Calculated properties

According to r2SCAN+rVV10 on rev-vdW-DF2 geometries, an ordered monolayer of the alkyne C10H18 (R-C≡CH → RCC* + ½ H2, R = octyl) on bare (111)-oriented nickel surface (remark: not checked against measurements; a small difference, which magnifies errors) has an energy change per molecule added on taking the packing density from 3.85 to 4.81 per nm² (negative if energy is released) of -2.8 eV and an energy change per molecule added on taking the packing density from 4.81 to 5.50 per nm² (negative if energy is released) of -2.4 eV.
According to BEEF-vdW on rev-vdW-DF2 geometries, an ordered monolayer of the thiol C18H38S (R-SH → RS* + ½ H2, R = octadecyl) on bare (110)-oriented niobium surface (remark: not checked against measurements; a small difference, which magnifies errors) has an energy change per molecule added on taking the packing density from 3.72 to 4.34 per nm² (negative if energy is released) of -3.9 eV and an energy change per molecule added on taking the packing density from 4.34 to 5.21 per nm² (negative if energy is released) of -1.8 eV.
At the optB88-vdW on rev-vdW-DF2 geometries level, an ordered monolayer of the sulfonic acid C6H6O3S (R-SO3H → RSO3* + H*, R = phenyl, H* on a surface anion) on bare tetragonal SrTiO3(001), SrO-ended (remark: not checked against measurements; a small difference, which magnifies errors; at one density or more, includes a rearrangement of the surface) shows an energy change per molecule added on taking the packing density from 3.30 to 4.95 per nm² (negative if energy is released) of -2.2 eV.
According to rev-vdW-DF2, an ordered monolayer of the phosphonic acid C8H19O3P (R-PO(OH)2 → RPO3H* + H*, R = octyl, H* on a surface anion) on bare GaN(10-10) (remark: not checked against measurements; a small difference, which magnifies errors; at one density or more, protons moved, so the layer isn't quite the equation's product) has an energy change per molecule added on taking the packing density from 2.43 to 3.04 per nm² (negative if energy is released) of -6.1 eV and an energy change per molecule added on taking the packing density from 3.04 to 4.06 per nm² (negative if energy is released) of -2.3 eV.
At the rev-vdW-DF2 level, an ordered monolayer of the carboxylic acid C8H8O2 (R-COOH → RCOO* + H*, R = benzyl, H* on a surface anion) on bare monoclinic ZrO2(-111) (remark: not checked against measurements; a small difference, which magnifies errors) shows an energy change per molecule added on taking the packing density from 2.25 to 4.51 per nm² (negative if energy is released) of -1.4 eV.
At the r2SCAN+rVV10 on rev-vdW-DF2 geometries level, an ordered monolayer of the phosphonic acid C12H11O3P (R-PO(OH)2 → RPO3H* + ½ H2, R = biphenyl-4-yl) on clean (110) facet of RuAl (remark: not checked against measurements; r2SCAN+rVV10's magnetism here may be an artefact; a small difference, which magnifies errors) shows an energy change per molecule added on taking the packing density from 3.19 to 3.99 per nm² (negative if energy is released) of -2.6 eV.
According to r2SCAN+rVV10 on rev-vdW-DF2 geometries, an ordered monolayer of the alkyne C8H6 (R-C≡CH → RCC* + ½ H2, R = phenyl) on bare NiAl(110) (remark: not checked against measurements; a small difference, which magnifies errors) has an energy change per molecule added on taking the packing density from 3.46 to 4.33 per nm² (negative if energy is released) of -1.7 eV.
At the BEEF-vdW on rev-vdW-DF2 geometries level, an ordered monolayer of the thiol C11H25NS (R-SH → RS* + ½ H2, R = 11-aminoundecyl) on bare (110)-oriented molybdenum surface (remark: not checked against measurements; a small difference, which magnifies errors) shows an energy change per molecule added on taking the packing density from 3.58 to 4.09 per nm² (negative if energy is released) of -2.4 eV and an energy change per molecule added on taking the packing density from 4.09 to 4.77 per nm² (negative if energy is released) of -2.4 eV.
According to BEEF-vdW on rev-vdW-DF2 geometries, an ordered monolayer of the alcohol C18H38O (R-OH → RO* + ½ H2, R = octadecyl) on bare Pt(111) (remark: not checked against measurements; a small difference, which magnifies errors) has an energy change per molecule added on taking the packing density from 3.75 to 4.28 per nm² (negative if energy is released) of 0.0 eV and an energy change per molecule added on taking the packing density from 4.28 to 5.00 per nm² (negative if energy is released) of 1.8 eV.
At the rev-vdW-DF2 level, an ordered monolayer of the amine C18H39N (R-NH2 → RNH2*, R = octadecyl) on bare (111)-oriented palladium surface (remark: not checked against measurements; r2SCAN+rVV10's magnetism here may be an artefact; a small difference, which magnifies errors) shows an energy change per molecule added on taking the packing density from 3.81 to 4.36 per nm² (negative if energy is released) of -1.6 eV and an energy change per molecule added on taking the packing density from 4.36 to 5.09 per nm² (negative if energy is released) of -0.9 eV.
At the rev-vdW-DF2 level, an ordered monolayer of the sulfonic acid C10H5F17O3S (R-SO3H → RSO3* + H*, R = 1H,1H,2H,2H-perfluorodecyl, H* on a surface anion) on bare hexagonal La2O3(0001) (remark: not checked against measurements; a small difference, which magnifies errors; at one density or more, includes a rearrangement of the surface) shows an energy change per molecule added on taking the packing density from 2.49 to 2.99 per nm² (negative if energy is released) of -3.1 eV and an energy change per molecule added on taking the packing density from 2.99 to 3.74 per nm² (negative if energy is released) of -3.3 eV.
According to r2SCAN+rVV10 on rev-vdW-DF2 geometries, an ordered monolayer of the amine C10H6F17N (R-NH2 → RNH2*, R = 1H,1H,2H,2H-perfluorodecyl) on bare (0001) surface of θ-TaN ending in an Ta layer (remark: not checked against measurements; the uncoated surface has a lower, rebuilt form; a small difference, which magnifies errors) has an energy change per molecule added on taking the packing density from 2.69 to 3.36 per nm² (negative if energy is released) of -2.2 eV and an energy change per molecule added on taking the packing density from 3.36 to 3.84 per nm² (negative if energy is released) of -1.8 eV.